Simulation summary

Within r2SCAN, the (001) surface of Nb2CN [Pmmn] (12.5 Å film) is found to have a DOS within ~0.2 eV of EF of 0.426 states/eV per atom. Within r2SCAN, the (101) surface of Cu₂TlS₂ [I4/mmm] (slab thickness = 3.6 Å) is found to have a DOS within ~0.2 eV of EF of 0.284 states/eV per atom. LaIrP [I4₁md] was studied in optB88-vdW, where its DOS within ~0.2 eV of EF equals 0.640 states/eV per atom. A free-standing 2D crystal of MoSeTe [P2₁/m] (number of layers: 2) was studied in LDA, where its DOS within ~0.2 eV of EF equals 0.310 states/eV per atom. Within PW91, the (110) surface of L10 AuAg [P4/mmm] (slab thickness = 6.2 Å) is found to have a DOS within ~0.2 eV of EF of 0.367 states/eV per atom. The (100) surface of ZrTiSi₂ [Pmn2₁] (slab thickness = 7.5 Å) was studied in PBEsol, where its DOS within ~0.2 eV of EF equals 0.579 states/eV per atom. Within LDA (VWN), a (010) thin film of NiTi (with a thickness of about 10 Å) is found to have a DOS within ~0.2 eV of EF of 1.022 states/eV per atom. A (001) thin film of tantalum carbide (t ≈ 9 Å, outermost Ta atoms replaced with Hf) was studied in PW91, where its DOS within ~0.2 eV of EF equals 0.258 states/eV per atom. A (001) thin film of silver (t ≈ 8 Å, outermost Ag atoms replaced with Pt) was studied in WC (remark: doubtful), where its DOS within ~0.2 eV of EF equals 0.894 states/eV per atom. Within PBE, the (10-10) surface of CaCdPb [P-62m] (slab thickness = 6.7 Å) is found to have a DOS within ~0.2 eV of EF of 0.639 states/eV per atom. The (100) surface of B11 TiAg (slab thickness = 8.6 Å) was studied in LDA (remark: doubtful), where its DOS within ~0.2 eV of EF equals 0.853 states/eV per atom. The (100) surface of NbTa [Cmmm] (slab thickness = 8.2 Å) was studied in PBEsol, where its DOS within ~0.2 eV of EF equals 0.907 states/eV per atom. Within LDA, a (100) thin film of hafnium monosilicide (with a thickness of about 14 Å) is found to have a DOS within ~0.2 eV of EF of 0.520 states/eV per atom. The (001) surface of NaCl-type lutetium bismuthide (slab thickness = 6.1 Å) was studied in optB86b-vdW (remark: doubtful), where its DOS within ~0.2 eV of EF equals 0.127 states/eV per atom. A (110) thin film of LiAg₂Ge (t ≈ 9 Å, outermost Ag atoms replaced with Pd) was studied in PBE, where its DOS within ~0.2 eV of EF equals 0.332 states/eV per atom. The (010) surface of HfTiGe₂ [Amm2] (slab thickness = 7.6 Å) was studied in vdW-DF2, where its DOS within ~0.2 eV of EF equals 0.766 states/eV per atom. The (100) surface of LiCu₃ [I4/mmm] (slab thickness = 7.3 Å) was studied in PBEsol+D3(BJ) (remark: doubtful), where its DOS within ~0.2 eV of EF equals 0.340 states/eV per atom. MnFe [P4/mmm] was studied in PBEsol (remark: doubtful), where its DOS within ~0.2 eV of EF equals 1.466 states/eV per atom and its average electron speed at the Fermi level equals 3.285 10⁵ m/s. Within PBE, the (100) surface of MoReNi₄ [C2/m] (slab thickness = 7.6 Å) is found to have a DOS within ~0.2 eV of EF of 1.088 states/eV per atom. Within LDA, rhodium silicide [P2₁/c] is found to have a DOS within ~0.2 eV of EF of 0.095 states/eV per atom. Within vdW-DF-cx, ZrSnSe₄ [P2/m] is found to have a DOS within ~0.2 eV of EF of 0.244 states/eV per atom. Within PBEsol, the (001) surface of TaW₂ [Fmmm] (slab thickness = 20.2 Å) is found to have a DOS within ~0.2 eV of EF of 0.538 states/eV per atom. The (100) surface of NbRuAl₂ [I-4m2] (slab thickness = 5.9 Å) was studied in rSCAN, where its DOS within ~0.2 eV of EF equals 0.547 states/eV per atom. Within PBE, the (11-20) surface of PdAu [P-6m2] (5.6 Å film) (remark: doubtful) is found to have a DOS within ~0.2 eV of EF of 0.943 states/eV per atom. The (001) surface of bcc iron [Im-3m] (slab thickness = 9.9 Å) was studied in PBE (remark: doubtful), where its DOS within ~0.2 eV of EF equals 1.127 states/eV per atom and its spin polarization near EF equals -14.85 %. Within PBEsol, the (110) surface of CoAl₃ [P4/mmm] (slab thickness = 7.8 Å) (remark: doubtful) is found to have a DOS within ~0.2 eV of EF of 0.707 states/eV per atom. Within LDA, the (10-10) surface of Sc₂CO [R-3m] (slab thickness = 3.7 Å) is found to have a DOS within ~0.2 eV of EF of 0.559 states/eV per atom. A free-standing 2D crystal of nickel gallium sulfide [P-3m1] (1-layer) was studied in rev-vdW-DF2 (remark: doubtful: the smearing may have much effect on the result), where its DOS within ~0.2 eV of EF equals 0.365 states/eV per atom, its spin polarization near EF equals -25.89 % and its largest local magnetic moment (spin contribution) equals 1.129 μB. Within PBEsol, the (110) surface of YNbPd [I4mm] (slab thickness = 9.1 Å) is found to have a DOS within ~0.2 eV of EF of 1.071 states/eV per atom. Within PBE, the (010) surface of orthorhombic tungsten diphosphide (slab thickness = 11.1 Å) is found to have a DOS within ~0.2 eV of EF of 0.370 states/eV per atom. The (10-11) surface of alpha-molybdenum diboride [P6/mmm] (slab thickness = 10.2 Å) was studied in PBEsol, where its DOS within ~0.2 eV of EF equals 0.356 states/eV per atom. Within PBE, CuAuSn [I4/mmm] is found to have a DOS within ~0.2 eV of EF of 0.310 states/eV per atom.